DFT results

Compound	Symmetry	Theory	Distance to the next valence band [eV]
Ca₆TeSe₅	C2/m, #12	r2SCAN+rVV10	0.00
AgCuCdGeSe₄	I4̄, #82	r2SCAN+rVV10	0.00
LiInSi	F-43m	r²SCAN	0.00
Hf₂N₂Te	Immm, #71	r²SCAN	2.13
Cs2Rb2CdSb2	R-3m	r2SCAN+rVV10	0.26
K₄Er₃ScO₈	R3̄m, #166	r²SCAN	0.00
Dy₂SiO₄Se	Pbcm, #57	r²SCAN	0.00
C₁₀H₁₅N₃O₄	Pc, #7	r2SCAN+rVV10	0.00